Computed values

v2-sregTM run on monoclinic Os3Ba2O8 (space group C2/m, No. 12) finished: density of states N(E) averaged over approximately EF ± 0.4 eV = 0.574 states/eV per atom
hybrid DFT (HSE06) run on Cr2B (space group Fddd), +1.2% biaxial strain in the (001) plane finished: density of states N(E) averaged over approximately EF ± 0.4 eV = 0.475 states/eV per atom, elastic strain energy = 5.787 meV/atom, direction-averaged in-plane stress σip (positive for tension) = 8.383 GPa